Relaxed structures from a DFT study of Si2Cl6 adsorbed on Co/Si-terminated CoSi(100) precovered with 20.5 Co per nm²

They can include metastable forms and reference structures, such as a clean host or a free molecule. Learned potentials proposed many of the starting structures, and made any amorphous part.

A slab (Cl6Co72Si50, net moment 39.7 μB), relaxed in rev-vdW-DF2 with the first 48 atoms held:
128
Lattice="12.4992 0 0 -3.1248 9.3744 0 0 0 27.5" pbc="T T F"
Co 0 2.219 6
Co 6.25 2.219 6
Co 3.125 5.344 6
Co 9.374 5.344 6
Co 0 8.469 6
Co 6.25 8.469 6
Si 0.983 0 6.055
Si 7.232 0 6.055
Si 4.107 3.125 6.055
Si 10.357 3.125 6.055
Si 0.983 6.25 6.055
Si 7.232 6.25 6.055
Si 4.687 0.58 6.874
Si 10.937 0.58 6.874
Co 2.468 1.562 6.929
Co 8.718 1.562 6.929
Si 1.562 3.704 6.874
Si 7.812 3.704 6.874
Co -0.657 4.687 6.929
Co 5.593 4.687 6.929
Si -1.562 6.829 6.874
Si 4.687 6.829 6.874
Co 2.468 7.812 6.929
Co 8.718 7.812 6.929
Co 4.687 2.468 8.21
Co 10.937 2.468 8.21
Co 1.562 5.593 8.21
Co 7.812 5.593 8.21
Co -1.562 8.718 8.21
Co 4.687 8.718 8.21
Si 0.58 1.562 8.264
Si 6.829 1.562 8.264
Si 3.704 4.687 8.264
Si 9.954 4.687 8.264
Si 0.58 7.812 8.264
Si 6.829 7.812 8.264
Co 5.344 0 9.138
Co 11.594 0 9.138
Si 3.125 0.983 9.084
Si 9.374 0.983 9.084
Co 2.219 3.125 9.138
Co 8.469 3.125 9.138
Si 0 4.107 9.084
Si 6.25 4.107 9.084
Co -0.906 6.25 9.138
Co 5.344 6.25 9.138
Si 3.125 7.232 9.084
Si 9.374 7.232 9.084
Co 0.002 2.213 10.423
Co 6.251 2.211 10.424
Co 3.128 5.343 10.425
Co 9.377 5.336 10.421
Co 0.006 8.466 10.425
Co 6.248 8.461 10.424
Si 0.99 0 10.472
Si 4.113 3.124 10.472
Si 10.362 3.119 10.474
Si 7.238 6.244 10.467
Si 0.992 6.253 10.474
Si 4.113 9.369 10.478
Si 4.677 0.57 11.307
Si 10.922 0.57 11.295
Co 2.48 1.555 11.348
Si 1.552 3.698 11.291
Si 7.801 3.69 11.296
Co -0.646 4.68 11.34
Co 5.6 4.682 11.347
Si -1.573 6.823 11.29
Si 4.671 6.822 11.306
Co 8.729 7.802 11.337
Co 8.729 1.55 11.354
Co 2.48 7.81 11.367
Co 4.706 2.468 12.608
Co 10.95 2.457 12.611
Co 1.59 5.589 12.606
Co 7.833 5.583 12.597
Co -1.543 8.713 12.606
Co 4.704 8.712 12.623
Si 0.6 1.51 12.704
Si 6.847 1.505 12.695
Si 3.729 4.645 12.709
Si 9.974 4.629 12.696
Si 0.604 7.765 12.708
Si 6.85 7.752 12.681
Co 5.282 0.012 13.539
Co 2.155 3.13 13.489
Co 8.415 3.114 13.503
Si 0.024 4.147 13.544
Co -0.968 6.252 13.489
Co 5.288 6.261 13.519
Si 9.4 7.26 13.549
Co 8.415 9.363 13.489
Si 3.154 1.024 13.573
Si 9.398 1.029 13.606
Si 6.282 4.143 13.554
Si 3.15 7.293 13.629
Co 0.064 2.246 14.802
Co 6.307 2.207 14.79
Co 9.455 5.338 14.803
Co 3.223 5.361 14.819
Co 6.329 8.449 14.77
Co 0.072 8.476 14.806
Co 0.948 6.189 14.947
Co 4.046 3.078 14.964
Co 10.293 3.055 15.013
Co 7.201 6.167 14.974
Co -2.197 9.318 14.99
Co 4.07 9.283 14.997
Co 2.32 1.644 15.617
Co 5.504 4.697 15.62
Co -0.764 4.751 15.609
Co 8.609 7.847 15.614
Co 4.66 0.821 15.742
Co 10.97 0.758 15.664
Co 8.576 1.617 15.708
Co 1.57 3.919 15.686
Co 7.808 3.905 15.686
Co -1.567 7.033 15.678
Co 2.329 7.887 15.72
Co 4.759 7.001 15.76
Cl 1.7 7.238 18.026
Cl 4.57 1.265 18.098
Cl 8.677 1.331 18.119
Cl 5.404 7.253 18.066
Si 2.338 8.969 18.971
Si 4.696 8.999 18.964
Cl 1.675 8.917 20.913
Cl 5.343 8.968 20.913

A slab (Cl6Co72Si50, net moment 39.7 μB), relaxed in rev-vdW-DF2 with the first 48 atoms held:
128
Lattice="12.4992 0 0 -3.1248 9.3744 0 0 0 27.5" pbc="T T F"
Co 0 2.219 6
Co 6.25 2.219 6
Co 3.125 5.344 6
Co 9.374 5.344 6
Co 0 8.469 6
Co 6.25 8.469 6
Si 0.983 0 6.055
Si 7.232 0 6.055
Si 4.107 3.125 6.055
Si 10.357 3.125 6.055
Si 0.983 6.25 6.055
Si 7.232 6.25 6.055
Si 4.687 0.58 6.874
Si 10.937 0.58 6.874
Co 2.468 1.562 6.929
Co 8.718 1.562 6.929
Si 1.562 3.704 6.874
Si 7.812 3.704 6.874
Co -0.657 4.687 6.929
Co 5.593 4.687 6.929
Si -1.562 6.829 6.874
Si 4.687 6.829 6.874
Co 2.468 7.812 6.929
Co 8.718 7.812 6.929
Co 4.687 2.468 8.21
Co 10.937 2.468 8.21
Co 1.562 5.593 8.21
Co 7.812 5.593 8.21
Co -1.562 8.718 8.21
Co 4.687 8.718 8.21
Si 0.58 1.562 8.264
Si 6.829 1.562 8.264
Si 3.704 4.687 8.264
Si 9.954 4.687 8.264
Si 0.58 7.812 8.264
Si 6.829 7.812 8.264
Co 5.344 0 9.138
Co 11.594 0 9.138
Si 3.125 0.983 9.084
Si 9.374 0.983 9.084
Co 2.219 3.125 9.138
Co 8.469 3.125 9.138
Si 0 4.107 9.084
Si 6.25 4.107 9.084
Co -0.906 6.25 9.138
Co 5.344 6.25 9.138
Si 3.125 7.232 9.084
Si 9.374 7.232 9.084
Co 0.003 2.213 10.421
Co 6.253 2.22 10.425
Co 3.131 5.342 10.425
Co 9.373 5.338 10.424
Co 0.002 8.464 10.423
Co 6.251 8.462 10.424
Si 7.238 0.001 10.472
Si 4.117 3.13 10.474
Si 10.363 3.121 10.467
Si 7.237 6.246 10.478
Si 0.99 6.251 10.472
Si -2.137 9.37 10.474
Si 4.676 0.576 11.291
Si 10.926 0.567 11.296
Co 2.478 1.558 11.34
Co 8.725 1.559 11.347
Si 1.552 3.7 11.29
Si 7.796 3.699 11.306
Co -0.645 4.68 11.337
Si -1.577 6.822 11.295
Si 4.677 6.822 11.307
Co 2.48 7.807 11.348
Co 5.605 4.688 11.367
Co 8.729 7.802 11.355
Co 4.715 2.468 12.606
Co 10.958 2.462 12.597
Co 1.582 5.592 12.606
Co 7.829 5.591 12.623
Co -1.549 8.71 12.612
Co 4.706 8.721 12.608
Si 0.6 1.508 12.696
Si 6.854 1.524 12.709
Si 3.729 4.644 12.709
Si 9.976 4.631 12.681
Si 0.6 7.763 12.704
Si 6.847 7.758 12.696
Co 5.279 0.01 13.489
Si 3.148 1.027 13.544
Co 2.157 3.131 13.488
Co 8.412 3.141 13.519
Si 0.025 4.14 13.549
Co -0.959 6.243 13.489
Co 5.281 6.266 13.538
Co 8.415 9.367 13.503
Si 9.407 1.023 13.555
Si 6.275 4.173 13.629
Si 3.154 7.279 13.573
Si 9.398 7.283 13.607
Co 0.081 2.219 14.802
Co 6.348 2.242 14.818
Co 9.454 5.329 14.77
Co 3.197 5.358 14.806
Co 0.064 8.501 14.801
Co 6.307 8.463 14.79
Co 4.073 3.071 14.946
Co 10.326 3.049 14.974
Co 0.928 6.199 14.99
Co 7.195 6.166 14.996
Co -2.207 9.311 15.013
Co 4.046 9.335 14.963
Co 2.36 1.633 15.608
Co 8.629 1.581 15.62
Co -0.766 4.73 15.614
Co 2.319 7.901 15.617
Co 4.693 0.801 15.685
Co 10.932 0.787 15.685
Co 1.558 3.915 15.677
Co 5.453 4.77 15.719
Co -1.53 7.015 15.664
Co 4.66 7.077 15.741
Co 8.576 7.874 15.709
Co 7.882 3.884 15.76
Cl 4.811 4.121 18.029
Cl 8.514 4.141 18.068
Cl 4.554 7.523 18.092
Cl 8.662 7.592 18.126
Si 5.444 5.854 18.973
Si 7.802 5.886 18.968
Cl 4.773 5.805 20.912
Cl 8.446 5.849 20.918

A slab (Cl6Co72Si50, net moment 39.9 μB), relaxed in rev-vdW-DF2 with the first 48 atoms held:
128
Lattice="12.4992 0 0 -3.1248 9.3744 0 0 0 27.5" pbc="T T F"
Co 0 2.219 6
Co 6.25 2.219 6
Co 3.125 5.344 6
Co 9.374 5.344 6
Co 0 8.469 6
Co 6.25 8.469 6
Si 0.983 0 6.055
Si 7.232 0 6.055
Si 4.107 3.125 6.055
Si 10.357 3.125 6.055
Si 0.983 6.25 6.055
Si 7.232 6.25 6.055
Si 4.687 0.58 6.874
Si 10.937 0.58 6.874
Co 2.468 1.562 6.929
Co 8.718 1.562 6.929
Si 1.562 3.704 6.874
Si 7.812 3.704 6.874
Co -0.657 4.687 6.929
Co 5.593 4.687 6.929
Si -1.562 6.829 6.874
Si 4.687 6.829 6.874
Co 2.468 7.812 6.929
Co 8.718 7.812 6.929
Co 4.687 2.468 8.21
Co 10.937 2.468 8.21
Co 1.562 5.593 8.21
Co 7.812 5.593 8.21
Co -1.562 8.718 8.21
Co 4.687 8.718 8.21
Si 0.58 1.562 8.264
Si 6.829 1.562 8.264
Si 3.704 4.687 8.264
Si 9.954 4.687 8.264
Si 0.58 7.812 8.264
Si 6.829 7.812 8.264
Co 5.344 0 9.138
Co 11.594 0 9.138
Si 3.125 0.983 9.084
Si 9.374 0.983 9.084
Co 2.219 3.125 9.138
Co 8.469 3.125 9.138
Si 0 4.107 9.084
Si 6.25 4.107 9.084
Co -0.906 6.25 9.138
Co 5.344 6.25 9.138
Si 3.125 7.232 9.084
Si 9.374 7.232 9.084
Co 0.001 2.21 10.425
Co 6.253 2.215 10.422
Co 3.128 5.343 10.422
Co 9.379 5.34 10.422
Co 0.002 8.464 10.424
Co 6.255 8.467 10.426
Si 7.242 0.001 10.474
Si 4.113 3.127 10.471
Si 10.363 3.116 10.475
Si 0.989 6.25 10.472
Si 7.241 6.254 10.471
Si -2.138 9.369 10.476
Si 4.676 0.575 11.293
Si 10.925 0.568 11.312
Co 2.477 1.555 11.342
Si 1.552 3.698 11.292
Si 7.802 3.695 11.294
Co -0.643 4.677 11.34
Co 5.6 4.687 11.343
Si -1.576 6.821 11.298
Si 4.676 6.827 11.298
Co 2.481 7.809 11.345
Co 8.735 1.553 11.359
Co 8.729 7.809 11.362
Co 4.703 2.469 12.603
Co 10.956 2.46 12.617
Co 1.587 5.591 12.605
Co 7.839 5.59 12.597
Co -1.545 8.708 12.613
Co 4.717 8.721 12.611
Si 0.6 1.502 12.697
Si 6.851 1.516 12.698
Si 3.729 4.644 12.71
Si 9.98 4.636 12.685
Si 0.605 7.763 12.701
Si 6.855 7.768 12.712
Co 5.287 0.01 13.497
Co 11.539 0.002 13.539
Co 2.165 3.123 13.49
Co 8.413 3.125 13.498
Si 6.276 4.153 13.542
Co -0.95 6.249 13.495
Co 5.278 6.269 13.507
Si 3.152 1.02 13.555
Si 9.404 1.039 13.634
Si 0.036 4.145 13.551
Si 3.156 7.276 13.561
Si 9.399 7.284 13.617
Co 0.074 2.219 14.79
Co 6.3 2.237 14.794
Co 9.474 5.328 14.786
Co 3.203 5.365 14.819
Co 0.081 8.478 14.806
Co 6.336 8.478 14.824
Co 7.211 6.193 14.926
Co 10.302 3.048 14.986
Co 4.041 3.07 14.997
Co 0.941 6.19 14.998
Co -2.192 9.284 15.015
Co 4.082 9.324 14.955
Co 2.346 1.606 15.618
Co -0.758 4.724 15.613
Co 5.493 4.738 15.591
Co 2.36 7.897 15.614
Co 4.681 0.793 15.695
Co 10.968 0.79 15.748
Co 8.546 1.672 15.717
Co 1.574 3.895 15.682
Co 7.797 3.944 15.669
Co -1.526 7.012 15.687
Co 4.709 7.04 15.736
Co 8.597 7.842 15.739
Cl 11.476 1.474 18.045
Cl 8.099 1.55 18.128
Cl 8.364 7.04 18.053
Cl 4.88 7.058 18.171
Si 9.798 0.763 19.027
Si 6.658 7.782 18.993
Cl 6.705 7.083 20.921
Cl 9.844 1.429 20.966

A slab (Cl6Co72Si50, net moment 39.7 μB), relaxed in rev-vdW-DF2 with the first 48 atoms held:
128
Lattice="12.4992 0 0 -3.1248 9.3744 0 0 0 27.5" pbc="T T F"
Co 0 2.219 6
Co 6.25 2.219 6
Co 3.125 5.344 6
Co 9.374 5.344 6
Co 0 8.469 6
Co 6.25 8.469 6
Si 0.983 0 6.055
Si 7.232 0 6.055
Si 4.107 3.125 6.055
Si 10.357 3.125 6.055
Si 0.983 6.25 6.055
Si 7.232 6.25 6.055
Si 4.687 0.58 6.874
Si 10.937 0.58 6.874
Co 2.468 1.562 6.929
Co 8.718 1.562 6.929
Si 1.562 3.704 6.874
Si 7.812 3.704 6.874
Co -0.657 4.687 6.929
Co 5.593 4.687 6.929
Si -1.562 6.829 6.874
Si 4.687 6.829 6.874
Co 2.468 7.812 6.929
Co 8.718 7.812 6.929
Co 4.687 2.468 8.21
Co 10.937 2.468 8.21
Co 1.562 5.593 8.21
Co 7.812 5.593 8.21
Co -1.562 8.718 8.21
Co 4.687 8.718 8.21
Si 0.58 1.562 8.264
Si 6.829 1.562 8.264
Si 3.704 4.687 8.264
Si 9.954 4.687 8.264
Si 0.58 7.812 8.264
Si 6.829 7.812 8.264
Co 5.344 0 9.138
Co 11.594 0 9.138
Si 3.125 0.983 9.084
Si 9.374 0.983 9.084
Co 2.219 3.125 9.138
Co 8.469 3.125 9.138
Si 0 4.107 9.084
Si 6.25 4.107 9.084
Co -0.906 6.25 9.138
Co 5.344 6.25 9.138
Si 3.125 7.232 9.084
Si 9.374 7.232 9.084
Co 0.006 2.217 10.425
Co 6.249 2.213 10.424
Co 3.127 5.337 10.424
Co 9.377 5.34 10.424
Co 0.004 8.47 10.425
Co 6.253 8.462 10.421
Si 0.993 0.005 10.474
Si 4.113 3.121 10.477
Si 10.365 3.126 10.472
Si 7.238 6.246 10.474
Si 0.989 6.25 10.472
Si 4.114 9.37 10.467
Si 4.672 0.575 11.306
Si 10.927 0.575 11.29
Co 8.73 1.555 11.337
Si 1.553 3.698 11.307
Si 7.798 3.697 11.295
Co -0.644 4.682 11.348
Si -1.572 6.825 11.291
Si 4.677 6.817 11.296
Co 2.476 7.809 11.348
Co 8.729 7.807 11.34
Co 2.481 1.563 11.367
Co 5.606 4.677 11.354
Co 4.706 2.467 12.623
Co 10.958 2.467 12.605
Co 1.582 5.596 12.608
Co 7.827 5.585 12.611
Co -1.534 8.718 12.606
Co 4.71 8.712 12.597
Si 0.606 1.519 12.709
Si 6.852 1.506 12.681
Si 3.724 4.634 12.695
Si 9.976 4.639 12.704
Si 0.606 7.774 12.71
Si 6.851 7.758 12.696
Co 5.289 0.017 13.52
Co 11.533 0.006 13.489
Si 9.402 1.016 13.549
Co 2.159 3.142 13.539
Co 8.417 3.118 13.489
Co 5.292 6.243 13.502
Co -0.969 6.259 13.489
Si 9.399 7.277 13.545
Si 3.152 1.049 13.628
Si 0.031 4.154 13.573
Si 6.275 4.159 13.605
Si 3.158 7.274 13.555
Co 0.076 2.233 14.807
Co 6.332 2.207 14.77
Co 3.185 5.339 14.789
Co 9.441 5.377 14.802
Co 0.101 8.494 14.82
Co 6.334 8.47 14.803
Co -2.174 9.321 14.947
Co 4.073 3.043 14.996
Co 10.306 3.075 14.989
Co 0.923 6.212 14.963
Co 7.172 6.188 15.01
Co 4.079 9.3 14.973
Co 8.612 1.606 15.614
Co -0.802 4.777 15.617
Co 2.381 7.832 15.621
Co 8.613 7.883 15.61
Co 10.935 0.791 15.678
Co 2.333 1.646 15.72
Co 7.847 3.891 15.662
Co 1.538 3.953 15.741
Co 5.454 4.753 15.706
Co 4.684 7.04 15.683
Co -1.552 7.051 15.685
Co 4.763 0.761 15.761
Cl 1.719 1.004 18.032
Cl 5.418 1.041 18.069
Cl 1.437 4.402 18.094
Cl 5.556 4.492 18.115
Si 2.344 2.742 18.972
Si 4.703 2.786 18.964
Cl 1.683 2.688 20.915
Cl 5.351 2.763 20.912

A slab (Cl6Co72Si50, net moment 39.9 μB), relaxed in rev-vdW-DF2 with the first 48 atoms held:
128
Lattice="12.4992 0 0 -3.1248 9.3744 0 0 0 27.5" pbc="T T F"
Co 0 2.219 6
Co 6.25 2.219 6
Co 3.125 5.344 6
Co 9.374 5.344 6
Co 0 8.469 6
Co 6.25 8.469 6
Si 0.983 0 6.055
Si 7.232 0 6.055
Si 4.107 3.125 6.055
Si 10.357 3.125 6.055
Si 0.983 6.25 6.055
Si 7.232 6.25 6.055
Si 4.687 0.58 6.874
Si 10.937 0.58 6.874
Co 2.468 1.562 6.929
Co 8.718 1.562 6.929
Si 1.562 3.704 6.874
Si 7.812 3.704 6.874
Co -0.657 4.687 6.929
Co 5.593 4.687 6.929
Si -1.562 6.829 6.874
Si 4.687 6.829 6.874
Co 2.468 7.812 6.929
Co 8.718 7.812 6.929
Co 4.687 2.468 8.21
Co 10.937 2.468 8.21
Co 1.562 5.593 8.21
Co 7.812 5.593 8.21
Co -1.562 8.718 8.21
Co 4.687 8.718 8.21
Si 0.58 1.562 8.264
Si 6.829 1.562 8.264
Si 3.704 4.687 8.264
Si 9.954 4.687 8.264
Si 0.58 7.812 8.264
Si 6.829 7.812 8.264
Co 5.344 0 9.138
Co 11.594 0 9.138
Si 3.125 0.983 9.084
Si 9.374 0.983 9.084
Co 2.219 3.125 9.138
Co 8.469 3.125 9.138
Si 0 4.107 9.084
Si 6.25 4.107 9.084
Co -0.906 6.25 9.138
Co 5.344 6.25 9.138
Si 3.125 7.232 9.084
Si 9.374 7.232 9.084
Co 0 2.211 10.425
Co 6.254 2.216 10.423
Co 3.13 5.342 10.423
Co 9.377 5.338 10.423
Co 0.002 8.464 10.422
Co 6.256 8.467 10.426
Si 7.243 0.002 10.473
Si 4.114 3.128 10.471
Si 10.362 3.116 10.476
Si 0.99 6.249 10.471
Si 7.241 6.252 10.472
Si -2.138 9.37 10.474
Si 4.676 0.576 11.29
Si 10.925 0.569 11.313
Co 2.476 1.555 11.341
Si 1.552 3.697 11.291
Si 7.803 3.695 11.298
Co -0.643 4.676 11.339
Co 5.602 4.688 11.346
Si -1.576 6.82 11.295
Si 4.679 6.826 11.299
Co 2.482 7.808 11.343
Co 8.733 1.554 11.361
Co 8.729 7.808 11.36
Co 4.705 2.471 12.602
Co 10.953 2.46 12.62
Co 1.588 5.591 12.604
Co 7.838 5.589 12.603
Co -1.546 8.707 12.609
Co 4.72 8.72 12.609
Si 0.598 1.502 12.698
Si 6.851 1.518 12.701
Si 3.731 4.644 12.712
Si 9.979 4.633 12.687
Si 0.604 7.762 12.695
Si 6.856 7.767 12.712
Co 5.282 0.01 13.488
Co 11.537 0 13.537
Co 2.166 3.125 13.489
Co 8.417 3.123 13.51
Si 0.035 4.145 13.548
Co -0.951 6.247 13.49
Co 5.284 6.271 13.515
Si 3.152 1.023 13.551
Si 9.405 1.036 13.636
Si 6.277 4.159 13.552
Si 3.157 7.276 13.556
Si 9.399 7.277 13.608
Co 0.072 2.226 14.79
Co 6.306 2.247 14.797
Co 9.473 5.322 14.788
Co 3.204 5.367 14.819
Co 0.085 8.479 14.797
Co 6.341 8.472 14.827
Co 4.08 9.332 14.932
Co 10.295 3.036 15.012
Co 4.048 3.08 14.99
Co 0.939 6.187 14.995
Co 7.215 6.19 14.951
Co -2.181 9.296 14.994
Co 2.35 1.615 15.613
Co -0.759 4.715 15.612
Co 5.495 4.748 15.612
Co 2.348 7.907 15.597
Co 4.68 0.802 15.684
Co 8.549 1.648 15.738
Co 1.573 3.898 15.682
Co 7.807 3.932 15.689
Co -1.514 7.008 15.672
Co 4.691 7.054 15.728
Co 8.62 7.845 15.723
Co 10.969 0.791 15.753
Cl 7.92 1.314 18.083
Cl 11.608 1.315 18.083
Cl 4.651 7.23 18.14
Cl 8.672 7.281 18.08
Si 5.48 8.946 18.995
Si 7.837 8.95 19.003
Cl 4.822 8.98 20.937
Cl 8.517 8.96 20.937
